DFT results

## (0001)-oriented beta-Si₃N₄ with surface concentrations of 6.0 NH₂/nm2 and 6.0 NH/nm2, reaction Ta-N-H* + Ti(NMe2)4 → Ta-N-Ti(NMe2)3* + HNMe2 (next cycle's ligand exchange; following N-H* + TaCl5 → N-TaCl4* + HCl and then N-TaCl4* + NH3 → N-TaCl3(NH2)* + HCl and then N-TaCl3(NH2)* + NH3 → N-TaCl2(NH2)2* + HCl and then N-TaCl2(NH2)2* + NH3 → N-TaCl(NH2)3* + HCl and then N-TaCl(NH2)3* + NH3 → N-Ta(NH2)4* + HCl; the grafted Ta is bonded to one NH of the surface), periodic cell with a 1.50 nm² cross section
HSE06-D3(BJ)//r2SCAN+rVV10 results
computed gap of the thin slab with its surface states (before the step): 4.10 eV
highest occupied level of the slab (before the step, relative to vacuum): -4.96 eV
lowest unoccupied level of the slab (before the step, relative to vacuum): -0.86 eV

## clean anatase TiO₂(101), reaction Si2Cl6 → SiCl3* + SiCl3* (dissociative adsorption; SiCl3 = trichlorosilyl), periodic cell with a 1.16 nm² cross section
HSE06-D3(BJ)//r2SCAN+rVV10 results
computed gap of the thin slab with its surface states (before the step): 4.04 eV
highest occupied level of the slab (before the step, relative to vacuum): -8.58 eV
lowest unoccupied level of the slab (before the step, relative to vacuum): -4.54 eV
computed gap of the thin slab with its surface states (at the transition state): 1.52 eV
computed gap of the thin slab with its surface states (with the products adsorbed): 1.95 eV